DFT results

| formula | symmetry | system | method | remark | result |
|---|---|---|---|---|---|
| cubic gallium arsenide (GaAs) | F-43m | interstitial H at the As core of the vacancy-type Frank partial dislocation, b = 1/3⟨111⟩, line direction ⟨110⟩, stacking fault on (111), lowest-energy core structure found, one defect per 16.0 Å of dislocation line | r2SCAN | not checked against measurements | (+1/-1) transition level above the bulk valence band maximum for the defect in bulk material 0.70 eV |
| cubic indium phosphide (InP) | F-43m | vacant In site at the In-core 90° Shockley partial dislocation, Burgers vector 1/6⟨112⟩, line along ⟨110⟩, glide plane (111), core structure: glide set, with the double-period reconstruction, one defect per 16.7 Å of line | r2SCAN | not checked against measurements; a neighbour fills the vacancy at the core or in the bulk | (+3/+1) transition level above the bulk valence band maximum for the defect in bulk material 0.07 eV; (+1/-3) transition level above the bulk valence band maximum for the defect in bulk material 0.80 eV |